Computed values

At the PBE0-D3(BJ) level, the gas-phase reaction AlMe2Cl(NCMe) → AlMe2Cl + MeCN (NCMe: acetonitrile) (remark: this method missed its lab check) shows a BDE_298 of 83.9 kJ mol⁻¹ and a ΔrS(298 K, 1 bar) of 144 J/(mol K). At the LAK on r²SCAN geometries level, a Ga atom (neighbours O at 1.80, 1.83, 1.83 and 1.89 Å; nearest metal Zn at 2.90 Å; 4.4 Å from the defect) at an O vacancy holding two H (charge +1; as H2; the missing O was bonded to 1 In, 1 Ga and 1 Zn; nearest metals In at 2.1 Å, Zn at 2.4 Å, Zn at 2.9 Å, Ga at 3.0 Å and Ga at 3.2 Å) in amorphous InGaZnO4 generated with a cooling rate of 3 K/ps (remark: not checked against measurements; a learned potential made the glass; it may ionize in a larger cell; the isotropic part lacks core polarization; this form is never the stable one in HSE06) shows a ⁶⁹Ga isotropic HFC constant of 114 MHz, a smallest-magnitude principal component of the ⁶⁹Ga HFC tensor of 109 MHz, a ⁶⁹Ga HFC tensor principal value of intermediate magnitude of 109 MHz and a largest-magnitude ⁶⁹Ga A-tensor principal component of 123 MHz. At the optB88-vdW//rev-vdW-DF2 level, VF5 [Pnma, orthorhombic] (remark: not checked against measurements; has imaginary modes) shows a heat of formation at 298 K from solid vanadium and F2 gas at 1 bar, with harmonic phonons of -2.829 eV atom⁻¹. According to rev-vdW-DF2//r²SCAN+rVV10, the reaction AlCl3(g) → AlCl2* + Cl* (dissociative adsorption; AlCl2 goes to the Si atom and Cl to the C atom) at an atom of a step's edge and a top atom bonded to it (bare Si and bare C) on bilayer-stepped 4H-SiC(000-1), otherwise H-saturated (2.62 nm² cell) (remark: r2SCAN+rVV10 missed its lab check on barriers) has an activation barrier relative to the adsorbed state of 2.75 eV, a TS energy vs. separated reactants of -0.37 eV and an E_a,rev of 0.69 eV. According to r2SCAN, GaAs:Zn (F-43m, N_Zn = 3.4×10²⁰ cm⁻³, 1.56% of Ga sites) (periodic array of neutral dopants, at the undoped r2SCAN lattice, no spin-orbit coupling) (remark: not checked against measurements) has a computed E_g (undoped host) of 0.925 eV. According to DD-PBE0 on HSE06 geometries, interstitial Ni in monoclinic HfO2 [P21/c] (charge -1, spin 1/2, about C1 symmetry, nucleus: Hf with 7 O at 2.06 to 2.32 Å and 1 Ni at 2.56 Å, 2.56 Å from the atom with the most spin) (remark: hardly checked against measurements for such a metal; this charge is never the stable one; the orbital term is left out, and may be large; the isotropic part lacks core polarization) has an A_iso(¹⁷⁷Hf) of 17.8 MHz and a ¹⁷⁷Hf anisotropic hyperfine parameter b (A∥ = a + 2b) of 4.07 MHz. At the rev-vdW-DF2//r²SCAN+rVV10 level, HNEt2 adsorbed on β-Si3N4(0001) with 6.0 NH2 and 6.0 NH per nm² (coverage 0.67 per nm², intact) (remark: not checked against measurements) shows an adsorption energy, negative when adsorption is favourable of -0.44 eV. According to transition-state theory on optB88-vdW//r²SCAN+rVV10, MoCl5 adsorbed on a full inhibitor layer of butyl(dimethylamino)dimethylsilane (bound by SiMe2(nBu)(NMe2) → SiC8H20N* + ½ H2; 2.0 per nm²), less one molecule per cell, on clean (110) facet of W (1.48 nm² cell, gas at 10 Pa) (remark: not checked against measurements; its electronic state is in doubt; with estimated vibrations) has a log₁₀ of the equilibrium fractional surface coverage of the undissociated molecule at 400 °C, reactions excluded of 0.0.